Simulation summary

We ran HSE06 on r²SCAN geometries on 3C-SiC:Tl (F-43m, [Tl] = 1.5×10²¹ cm⁻³, 3.12% of C sites) (neutral dopants on a regular lattice, r2SCAN cell of the dopant-free crystal, SOC off) (remark: not checked against measurements) and found that its calculated host bandgap before doping is 2.223 eV.
We ran r²SCAN+rVV10 on perovskite SrHfO3 with 2 K for Sr and 1 O vacancy in 8 formula units (lowest arrangement found, stress-free, space group Pm) (remark: not checked against measurements) and found that its calculated band gap is 3.1 eV.